Computed values

## amorphous MoO$_{3}$, OH coverage 4.1 nm⁻² (native MoOx model), tricarbonyl(trimethylenemethane)ruthenium adsorbed on a full inhibitor layer of 3-hexyne (bound by hexyne + H* → C6H11*; 2.7 per nm²), 1.46 nm² cell
optB88-vdW//r²SCAN+rVV10 results
remark: not checked against measurements; one patch of a glass that a learned potential made
energy of molecular adsorption, with negative values meaning bound: -0.71 eV

## TiCl$_{4}$ adsorbed on the Si-terminated (111) face of C54-type TiSi$_{2}$ after preadsorption of 5.9 Cl atoms per nm², 1.36 nm² cell
rev-vdW-DF2 results
remark: the surface itself rearranges; the layer rearranges into a higher form than its reference, and a lower one may exist
net Bader charge of the adsorbate: -0.81 e
adsorption-induced work function change: 0.04 eV
highest harmonic wavenumber of the adsorbate: 413 1/cm

## gaseous Zn(SMe)2⁺, doublet, cation of: bis(methanethiolato)zinc
ωB97X-D3(BJ) results
zero-point energy: 2.115 eV

## polar orthorhombic (Pca21) ZrO$_{2}$ with Ti on 6.25% of the cation sites, (111) film at +3% biaxial strain, one quasi-random Zr30Ti2O64 cell
r²SCAN+rVV10 results
remark: the polar phase is strongly distorted
mass per unit volume: 5.756 g cm⁻³
effective polar phonon frequency: 248 1/cm

## low-density amorphous structure of InGaZnO$_{4}$ at 5.53 grams per cubic centimetre, In atom (bonded to 4 O; to 5 O without the defect; 2.64 Å from the defect) at an O vacancy holding one H (charge +1; as H on metal; the missing O was bonded to 3 In and 1 Ga; nearest metals Ga at 1.9 Å, In at 2.2 Å, In at 2.4 Å, In at 2.6 Å and Zn at 3.3 Å)
r2SCAN results
remark: not checked against measurements; a learned potential made the glass; includes a lasting rearrangement of the glass; without the cell's charged background, about 0.2 eV higher per unit of positive charge; with the core hole its sign may differ
In 1s binding energy shift in the initial-state approximation, relative to the In mean in the pristine film: 0.17 eV
In 1s binding energy shift in the initial-state approximation, relative to the same atom without the defect: 0.05 eV

## HCN/Ni(111) adsorption system
detailed balance with unit sticking on RPBE//rev-vdW-DF2 results
remark: the same calculation in rev-vdW-DF2 missed its lab check on binding energies
log10 of the thermal desorption rate constant k$_{des}$ in s⁻¹ at 200 °C: 8.3
log10 of the thermal desorption rate constant k$_{des}$ in s⁻¹ at 300 °C: 9.8
log10 of the thermal desorption rate constant k$_{des}$ in s⁻¹ at 400 °C: 10.8

## gas-phase reaction Sn(NEt2)2 → Sn(NHEt)(NEt2) + C2H4
r²SCAN-D4//PBE0-D3(BJ) results
remark: not checked against measurements
ΔrH(298 K): 65.0 kJ mol⁻¹

## wurtzite GaN (#186), Si-on-N substitution, charge 0, spin 1/2, about C1 symmetry, nucleus: Ga with 4 N at 1.92 to 1.95 Å, 5.0 Å from the atom with the most spin
DD-PBE0 on HSE06 geometries results
remark: the isotropic part lacks core polarization
gallium-69 contact hyperfine constant: 18.2 MHz
⁶⁹Ga anisotropic hyperfine parameter b (A∥ = a + 2b): 3.32 MHz

## Al$_{2}$O$_{3}$(0001) (α phase, clean surface), surface Al atom (bonded to 3 O, and to N of the adsorbate; 0.3 Å above the adsorbate-free surface's top heavy atom; one of 2 alike) beside intact adsorbed ZrCp(NMe2)3, coverage 0.73 per nm²
PBEsol ΔSCF on r²SCAN+rVV10 geometries results
remark: its lab check passed, but had no case like this; partly dissociated, with a bond stretched by over 18%; at best metastable, as a reacted form is lower
Al 2p3/2 CLS relative to the substrate component: -0.53 eV

## Si$_{40}$C$_{44}$H$_{60}$ model of a-SiC:H at 42 at% H, reaction Si-CH3 + H2 → Si-H + CH4 of one molecule with one Si-CH3 bond, at one 1.86 Å bond picked as typical, with the attacked Si bonded to 4 C, and the leaving C to 3 H and 1 Si at angles of 107°, 113° and 114° to the bond
PBE0-D3(BJ) on r²SCAN+rVV10 geometries results
remark: not checked against measurements; the glass is a bond-switching model
pre-reactive complex energy relative to the separated reactants (free molecule and empty glass): -0.08 eV

## the gas-phase dissociative ionization e⁻ + PCl2Br → PCl2⁺ + Br + 2 e⁻
B2GP-PLYP-D3(BJ)//ωB97X-D3(BJ) results
remark: not checked against measurements
minimum energy thermochemically required for the reaction at 0 K: 11.15 eV

## Cu(111) (clean surface), ordered monolayer of the sulfonic acid C12H26O3S (R-SO3H → RSO3* + ½ H2, R = dodecyl), 3.64 molecules per nm², 1 per cell
rev-vdW-DF2 results
remark: this kind of calculation missed its lab check; such tilts were far too large
θ$_{tilt}$ of the chains (vs surface normal): 52 deg

## beta-Ga$_{2}$O$_{3}$, interstitial N atom, charge +1, spin 1, about Cs symmetry
DD-PBE0 on HSE06 geometries results
total net spin on gallium atoms: 0.10 electrons
total net spin on nitrogen atoms: 1.08 electrons
total net spin on oxygen atoms: 0.83 electrons

## otherwise H-covered Si(111), reaction GeH4(g) → GeH3* + H* (dissociative adsorption) at two neighbouring top atoms (bare Si and bare Si), 1.15 nm² cell
RPBE//r²SCAN+rVV10 results
remark: not checked against measurements
reactant adsorption energy (negative if bound): 0.02 eV
energy of the product relative to the separated reactants: -2.17 eV

## CrB-type ZrAl (#63), (110) top surface, current in that plane and perpendicular to [001], single crystal with fully diffuse surfaces
r²SCAN + a Boltzmann size-effect model results
remark: not checked against measurements; its bulk resistivity comes from a calculation that missed its lab check
resistivity at 295 K for a film thickness of 5 nm: 75.1 micro-ohm cm
resistivity at 295 K for a film thickness of 10 nm: 60.5 micro-ohm cm
resistivity at 295 K for a film thickness of 20 nm: 53.3 micro-ohm cm

## SiC/Al$_{3}$Sc(111) with mixed Al/Sc termination
RPBE//rev-vdW-DF2 results
remark: the same calculation in rev-vdW-DF2 missed its lab check
formation energy relative to CH$_{4}$(g), SiH$_{4}$(g) and H$_{2}$(g): 2.35 eV

## Ru (P63/mmc), in uniaxial strain normal to (11-20), lateral lattice held
r2SCAN results
effective elastic modulus of the slowest sound wave at tensile strain ε = 9%: 92.0 GPa

## initially clean Ge(100)-p(2×2) with buckled dimers after adsorption of 0.8 O atoms per nm², reaction H2O(g) → O(surface) + H2(g), 1.28 nm² cell
r²SCAN+rVV10 results
remark: this method missed its lab check on metals; a rebuilt layer, which a real surface needn't reach
ΔE$_{r}$ averaged over coverage from 0 to this value: -0.01 eV

## amorphous In-Ga mixed oxide with a molar In-to-Ga ratio of 1:2, O atom (bonded to 1 In and 3 Ga; to 3 Ga without the defect; 3.74 Å from the defect) at an O vacancy (charge 0; the missing O was bonded to 1 In and 2 Ga; nearest metals Ga at 1.4 Å, Ga at 2.0 Å, In at 2.1 Å, Ga at 3.4 Å and Ga at 3.4 Å)
HSE06 on r²SCAN geometries results
remark: such values missed their lab check; a learned potential made the glass
C_Q (e²qQ/h) of ¹⁷O: 2.52 MHz

## gaseous SiMe2(StBu), name: (tert-butanethiolato)dimethylsilicon
ωB97M-V//ωB97X-D3(BJ) results
remark: not checked against measurements
first adiabatic ionization energy: 5.73 eV

## bare Mo(110) vs. a-SiO$_{2}$ (4.1 OH/nm²), initial uptake of MoCl5 after the inhibitor pentanenitrile (100 Pa; a full layer wherever it stays), precursor at 10 Pa
transition-state theory on optB88-vdW//r²SCAN+rVV10 (no better than guessing on published processes) results
remark: r2SCAN+rVV10 missed its lab check on sticking probabilities; first steps on ideal surfaces, not a film's selectivity; one patch of a glass that a learned potential made; the slab has a lower form; this approach missed its lab check on selectivity; uptake on Mo(110) may be too high; uptake on SiO2 may be too low
decadic logarithm of the uptake rate ratio r(Mo(110))/r(SiO$_{2}$) at 250 °C: 0.0

## IrSi (#62), freestanding [100]-oriented nanowire, 0.62 nm in diameter,, 12 atoms per repeat, as Ir6Si6
r2SCAN results
remark: this method missed its lab check on elements' work functions; magnetic here, unlike the bulk, perhaps spuriously
work function: 4.89 eV

## amorphous In-Zn mixed oxide with a molar In-to-Zn ratio of 1:5, Zn atom (bonded to 4 O at 1.94 to 2.01 Å), defect-free, quenched sample 1
r²SCAN with semicore states results
remark: such values missed their lab check; a learned potential made the glass; the sign means little, as η is near 1
QCC C_Q for Zn-67: 16.4 MHz

## gas-phase reaction SiClI3 → SiClI2 + I
a collision-limit estimate on PBE0-D3(BJ) with Lindemann falloff results
remark: not checked against measurements
lg(k$_{upper}$ / s⁻¹) at 300 °C, 100 Pa of N$_{2}$: -9.3